scalar-relativistic LDA predicts that the H + Ti system (two neutral atoms in free space) (lowest-lying state found, measured from the free-atom dissociation limit) (remark: not checked against measurements) has an interaction potential at an internuclear distance of 0.25 Å of 371.0 eV, an interaction potential at an internuclear distance of 0.3 Å of 254.8 eV, an interaction potential at an internuclear distance of 0.35 Å of 178.5 eV, an interaction potential at an internuclear distance of 0.4 Å of 127.0 eV, an interaction potential at an internuclear distance of 0.45 Å of 91.70 eV and an interaction potential at an internuclear distance of 0.5 Å of 67.25 eV.
rev-vdW-DF2 gives the elementary step CCN* → C2* + N* on the Al-terminated (110) surface of γ-TiAl (remark: this method missed its lab check) an activation energy from the adsorbed reactant of 0.54 eV.